DFT (r2SCAN) run on La4In (I4/m) finished: C11 = 59.9 GPa, C12 = 25.9 GPa, C13 = 24.4 GPa, C33 = 58.1 GPa, C44 = 23.9 GPa, C66 = 19.0 GPa
DFT (r2SCAN) run on Sc₂CrB₆ (Pbam) finished: C44 = 198 GPa, C55 = 202 GPa, C66 = 239 GPa